HSE06 (relaxed in HSE06) gives Cl interstitial in 1:4:1 (In:Ga:Zn) amorphous In-Ga-Zn oxide (site where the -1 charge state is a chloride anion, Cl coordinated to one Zn at 2.43 Å and two In at 2.83 and 3.00 Å, E_F at the conduction band edge, with respect to 1/2 Cl2) (remark: a learned potential made the glass; not checked against measurements; one site in one model) a ΔE_f (charge -1) of -0.61 eV. hybrid DFT (HSE06) predicts that O interstitial in 1:1:4 (In:Ga:Zn) amorphous In-Ga-Zn oxide (site that relaxes to a peroxide ion in charge state 0, with one O bonded to Zn at 2.00 Å and In at 2.20 Å and the second O to two Zn at 1.97 and 1.99 Å, E_F = E_CBM, μ referenced to ½O2) (remark: a learned potential made the glass; not checked against measurements, and a related check on crystals missed; one site in one model; includes a lasting rearrangement of the glass) has a ΔE_f (charge -2) of -1.26 eV. r2SCAN+rVV10//rev-vdW-DF2 gives SiBrI2 adsorbed at the Si-terminated ZrSi2(021) surface, indexed with c < a < b (remark: the same calculation in rev-vdW-DF2 missed its lab check; some starts fell apart, so it may be short-lived) a reaction energy of formation from gaseous HBr, SiH4, HI and H2 of -3.65 eV. DD-PBE0 predicts that interstitial F in amorphous In-Ga-Zn oxide (In:Ga:Zn = 2:1:3) (at a site where it rests at charge -1 as a fluoride ion, with F bonded to Zn at 2.06 Å, Zn at 2.06 Å, Fermi level at the conduction band minimum, against ½F2) (remark: a learned potential made the glass; not checked against measurements; one site in one model; includes a lasting rearrangement of the glass) has a ΔE_f (charge -1) of -3.40 eV. HISS predicts that a P vacancy near the HfO2/In-terminated InP(001) interface (4.9 Å into the InP from interface 2, the lower cation-terminated (001) face of InP against HfO2, at a site bonded to 4 In, Fermi level at the VBM of InP, against black P) (remark: one site in one model; not checked against measurements) has a ΔE_f, charge state +1 of 2.04 eV, a ΔE_f, charge state 0 of 3.37 eV, a ΔE_f, charge state -1 of 4.35 eV and a ΔE_f, charge state -2 of 6.32 eV. RPBE//rev-vdW-DF2 predicts that AlH(CH3)2F on Al/Ru-terminated RuAl(110) (remark: the same calculation in rev-vdW-DF2 missed its lab check) has a ΔE_form (ref. Al(s), CH4(g), HF(g), H2(g)) of -0.66 eV. PBEsol on r2SCAN geometries predicts that a neutral missing Ni atom in Ni2Al3 [P-3m1, no. 164] (remark: not checked against measurements) has a formation energy relative to bulk Ni of 2.05 eV. HISS predicts that interstitial F in amorphous InGaZnO4 (cooled at 3 K/ps) (at a site where it rests at charge -1 as a fluoride ion, with F bonded to Ga at 2.00 Å, Zn at 2.13 Å, In at 2.30 Å, Fermi level at the conduction band minimum, against ½F2) (remark: a learned potential made the glass; not checked against measurements; one site in one model; includes a lasting rearrangement of the glass) has a ΔE_f (charge -1) of -3.95 eV. rev-vdW-DF2 gives SiH3 on Cl/Mo(321) at an Cl precoverage of 7.2 atoms/nm² (periodic surface cell of 1.11 square nanometres) (remark: this method missed its lab check on clean surfaces) a formation energy referenced to gas-phase SiH4 and H2 of -1.80 eV and a change in adsorption energy relative to the clean surface (positive = weaker binding) of 0.64 eV. RPBE//rev-vdW-DF2 gives Co(CO) adsorbed on Al/Co-terminated CoAl(110) precovered with 13.2 Al per nm² (0.91 nm² cell) (remark: the same calculation in rev-vdW-DF2 missed its lab check on clean surfaces) a ΔE_form (ref. Co(s), CH4(g), H2O(g), H2(g)) of 0.06 eV and a change in adsorption energy relative to the clean surface (positive = weaker binding) of -2.05 eV. hybrid DFT (HSE06) gives an O vacancy near the nitrided SiO2/4H-SiC interface (polar faces) (2.0 Å into the amorphous SiO2 from interface 1, the Si face, (0001), of 4H-SiC against nitrided SiO2, at a site bonded to 2 Si, Fermi level at the VBM of 4H-SiC, against O2 molecules) (remark: one site in one model; the carrier is trapped on other atoms nearby; its rebonding leaves an atom further out short of a bond; not checked against measurements) a ΔE_f, charge state +1 of 3.46 eV. HSE06 (relaxed in HSE06) gives interstitial N2 in a-InGaZnO with In:Ga:Zn = 1:1:2 (at a void-edge site hosting molecular N2 at q = 0, neither N coordinated to a metal, E_F = E_C, N2 gas reference) (remark: a learned potential made the glass; not checked against measurements; without dispersion; one site in one model) a ΔE_f (charge 0) of 0.98 eV.